| Compound | Space group | Functional | Remark | Density of electronic states g(E) within roughly 0.2 eV on either side of the Fermi level [states/eV per atom] | Near-E$_F$ spin polarization [%] |
|---|---|---|---|---|---|
| hexagonal intermetallic EuHgPb | P6$_3$mc | r2SCAN meta-GGA | doubtful: the average over energy may be far from the value at the Fermi level itself, and can even change the other way | 0.415 | 80.01 |